clean TiN(100) surface, RuO4 adsorbed on a full inhibitor layer of CF3COOH (bound by CF3COOH → C2O2F3* + ½ H2; 5.6 per nm²), less one molecule per cell,, 1.78 nm² cell by r2SCAN+rVV10 → shortest distance from the molecule's O to the surface's Ti 1.78 Å, height of the precursor's Ru above the undisturbed layer's top heavy atom -1.5 Å, net Bader charge of the adsorbed molecule -1.12 e
bare TiSi₂(001) in the C54 phase, tricarbonyl(trimethylenemethane)ruthenium adsorbed on a full inhibitor layer of (dimethylamino)trimethylsilane (bound by SiMe3(NMe2) → SiC3H9* + C2H6N*; 1.3 per nm²), 1.57 nm² cell by r2SCAN+rVV10 (remark: the slab has a lower form) → shortest distance from the molecule's O to the surface's Ti 2.24 Å, height of the precursor's Ru above the undisturbed layer's top heavy atom 1.7 Å, net Bader charge of the adsorbed molecule -0.13 e